DFT results

Cu (Fm-3m), Mn migration by the vacancy mechanism, path: the lowest for long-range travel, on Cu's site, paired with a vacancy of Cu | PBEsol | diffusion barrier: 0.75 eV